Computed values

According to DD-r²SCAN, interstitial Rh in α-Al2O3 in R-3c (net spin 0 μB at charge -1 and 1 μB at charge -2) (remark: the same atoms are lower as another defect; from an extrapolated curve; such values missed their lab check) has a lattice relaxation energy in charge state -2, starting from the relaxed structure of charge state -1 of 1.77 eV and a S (q = -2, from the q = -1 geometry) of 55. According to HSE06 on r²SCAN geometries (VASP), Tl_Ga at the (110) APB in GaP in F4̄3m, #216 (translated along the interface relative to the ideal geometry, total charge 0) (remark: not checked against measurements; the reference site may not be converged) has an E_seg at the site nearest the fault plane, negative for binding of -0.250 eV. According to GGA-PBEsol, wurtzite ZnO with Ca on 25% of the cation sites ((0001) film at +1% biaxial strain, one quasi-random Zn36Ca12O48 cell) (remark: not checked against measurements) has a basal-plane static dielectric constant at fixed strain of 9.27 and an ε33^S (static) of 11.64. According to harmonic transition-state theory on r²SCAN+rVV10//rev-vdW-DF2, CHCHCHC(ads) → CHCHC(ads) + CH(ads) on O-covered Ru(0001), initial O coverage 11.8 atoms nm⁻² (A = 1.02 nm²) (remark: the same calculation in rev-vdW-DF2 missed its lab check on clean surfaces' barriers) has a base-10 logarithm of the forward reaction rate constant in s⁻¹ at 200 °C of 2.8, a base-10 logarithm of the forward reaction rate constant in s⁻¹ at 300 °C of 4.6 and a base-10 logarithm of the forward reaction rate constant in s⁻¹ at 400 °C of 5.9. At the LAK on r²SCAN geometries level, an O atom (bonded to 3 Ga at 1.86 to 1.89 Å) in amorphous InGaO_x (In/Ga = 1/1) (non-defective cell, melt-quench realization 4) (remark: such values missed their lab check; a learned potential made the glass) shows a ¹⁷O C_Q of 5.74 MHz. At the HISS level, defect complex of N_O and F near the interface of amorphous Al₂O₃ on amorphous InGaZnO₄ (6.5 Å into the a-InGaZnO₄ from interface 1) (remark: one site in one model; includes a wider rearrangement of the stack; its depth differs with its charge; not checked against measurements) shows a fluorine binding energy (positive when bound, relative to the free atom) for a charge-conserving reaction at q = +3 of 3.39 eV and a fluorine binding energy (positive when bound, relative to the free atom) for a charge-conserving reaction at q = +1 of 3.37 eV. According to RPBE on rescaled r²SCAN geometries, a freestanding nanowire (growth direction [21̄1̄0], diameter 0.58 nm) of MoP in P6̄m2, #187 (6 atoms per unit cell, composition Mo₃P₃, T = 300 K, transport along the wire axis) (remark: not checked against measurements; functionals differ widely on its moments; its moments gain little, and may vanish with more k-points) has a Sharvin conductance of 3.91 G₀, a ballistic conductance normalised to cross-sectional area of 1.12 ×10¹⁵ S/m², a ballistic conductance per unit area relative to bulk of 1.85 and a conductivity relative to bulk at the same constant relaxation time of 1.45. At the r²SCAN on HSE06 geometries level, a Mo interstitial (Moᵢ) in monoclinic HfO₂ in P2₁/c, #14 (charge +2, spin 1, about Ci symmetry, nucleus: Hf with 7 O at 2.03 to 2.25 Å, 3.3 Å from the atom with the most spin, mean of 2 alike) (remark: the ground state is unsure) shows a net unpaired spin inside the atomic Voronoi polyhedron of 0.000 electrons. According to rev-vdW-DF2, the band of the O-H stretch of weakly hydrogen-bonded OH bonded to Si (the lower in wavenumber of 2 such; one mode per cell) at the reacting site after the step O-H* + HfCl4 → O-HfCl3* + HCl on α-cristobalite SiO₂(101) with a single-silanol density of 4.9 nm⁻² (simulation cell of 1.6 nm²) (remark: the product may have lower forms) has an average bond length for the stretching mode of 0.981 Å. At the r²SCAN level, boron-doped wurtzite GaN (8.33% of cation sites) ((0001) growth plane, -1% biaxial strain, disorder represented by a single quasi-random Ga₄₄B₄N₄₈ supercell) (remark: not checked against measurements) shows a thickness-extensional coupling factor squared, k_t² of 0.3 %. According to r²SCAN-D4//ωB97X-D3(BJ), gaseous Si(nBu)F3 (name: butyltrifluorosilane) (remark: not checked against measurements; the ion is at best metastable) has a vertical detachment energy (VDE) of the anion of 1.73 eV. At the DD-r²SCAN level, Ir on In's site in bixbyite In2O3 in Ia-3 (in its lowest form at each charge) (remark: not checked against measurements) shows a (+1/0) donor level above the valence band of 2.60 eV, a pressure coefficient of the (+1/0) transition level relative to the valence band maximum of 0 meV/GPa and a d(EC − ET)/dp, +1/0 level of 35 meV/GPa. At the B3LYP-D4/C-PCM level, Ge–Si bond cleavage in Ge(OH)₃-SiH₃ (a cluster model of SiGe) by OH⁻ in aqueous solution (3 extra explicit H2O, [etchant] = 1 M, associative pathway) (remark: this method missed its lab check; ωB97M-V's barriers for Ge and SiGe are far above those from measured etch rates) shows a G(top) − G(bottom) at 25 °C for the two points that set the ωB97M-V barrier of 93.1 kJ/mol. At the HISS level, defect complex of Sn_Zn and H near the interface of amorphous Al₂O₃ on amorphous InGaZn₄O₇ (0.3 Å into the a-InGaZn₄O₇ from interface 1) (remark: one site in one model; its depth differs with its charge; not checked against measurements) shows a binding energy with respect to atomic H (positive = exothermic binding) at EF = EV of amorphous InGaZn₄O₇ of 5.40 eV and a binding energy Eb referenced to an isolated H atom, positive for a bound state, for the Fermi level at the middle of the amorphous InGaZn₄O₇ band gap of 3.70 eV. At the rev-vdW-DF2 level, the reaction SiBrN(CH3)2* → N(CH3)2* + SiBr* on Si-terminated TiSi(210) (axes b < c < a) shows a transition-state N–Si bond length for the bond being broken of 3.11 Å, a rigid-slab imaginary frequency at the first-order saddle point, given as a positive number of 71 cm⁻¹, a Q_ads^TS (Bader, net) of -0.78 e and a ZPVE correction to the forward barrier height of -0.07 eV. At the GGA-PBEsol level, wurtzite AlN with Gd on 33.3% of the cation sites ((0001) film at 0% biaxial strain, one quasi-random Al32Gd16N48 cell) (remark: the same calculation in r2SCAN+rVV10 missed its lab check) shows a high-frequency dielectric constant perpendicular to the c axis of 5.95 and a high-frequency relative permittivity ε∞ along c of 6.01. At the HSE level, an O atom (bonded to 2 Si at 1.61 to 1.62 Å with an angle of 141°; 1.7 Å into the amorphous SiO2 from the Si/SiO2 interface at the channel's lower face) in a stack of HfO₂/SiO₂/Si(001) structure with nitridation of the SiO₂ layer (remark: one small model of the interface) shows an IAO atomic charge of oxygen in the electronic ground state of -0.93 e. According to PBEsol ΔSCF on r²SCAN+rVV10 geometries, an Al atom (bonded to 3 C, and to 2 Ni and Al of the surface) of intact adsorbed AlEt3 on bare NiAl(110) (coverage 1.08 per nm²) (remark: its lab check passed, but had no case like this) has an Al 2p3/2 relative binding energy (substrate line set to zero) of -0.14 eV. According to RPBE//r²SCAN+rVV10, trimethoxy(propyl)silane adsorbed on bare Cu(111) (1.48 nm² cell) (remark: not checked against measurements) has a molecular adsorption energy (negative if bound) of 0.76 eV. At the RPBE on rescaled r²SCAN geometries level, Nb in Im3̄m, #229 shows a bulk DOS at the Fermi level of 1.55 states/(eV atom). At the PBEsol on r²SCAN+rVV10 geometries level, TiO₂ in the rutile structure (film orientation (001), coherent with SnO₂ substrate, space group I4̄, ideal rutile basis with a ≤ b) (remark: not checked against measurements) shows a mean Born dynamical charge of titanium in the a direction of 5.41 e, a mean titanium dynamical effective charge along the b axis of 5.41 e, a site-averaged BEC of Ti along c of 7.45 e, a mean Born dynamical charge of oxygen in the a direction of -2.70 e, a mean oxygen dynamical effective charge along the b axis of -2.70 e and a site-averaged BEC of O along c of -3.72 e. According to RPBE//rev-vdW-DF2, CO-precovered Rh(111) (6.0 CO per nm²) with adsorbed HCOOH (A = 1.01 nm²) (remark: the same calculation in rev-vdW-DF2 missed its lab check on clean surfaces) has an adsorption energy E_ads (negative = bound) of -0.21 eV. According to HISS + transition-state theory with a kT/h prefactor, missing O atom near the interface of amorphous HfO₂ with amorphous SiO₂ (2.0 Å into the amorphous HfO2 from interface 1, total charge +1, reaction: H in the O vacancy → the vacancy + H on a nearby anion) (remark: one path at one site in one model; the products have a lower arrangement; not checked against measurements) has a log10 k_−1 (k_−1 in s⁻¹, reverse step, ZPE-corrected) at 125 °C of 8.3 and a log10 k_−1 (k_−1 in s⁻¹, reverse step, ZPE-corrected) at 400 °C of 10.4. At the RPBE//rev-vdW-DF2 level, splitting of chemisorbed SiI₃N(CH₃)₂ into adsorbed SiI₂N(CH₃)₂ and an iodine adatom on Si-terminated TaSi₂(101̄2) (remark: the reactant is unbound in this method, so this means little) shows an activation barrier relative to the adsorbed reactant of 0.32 eV.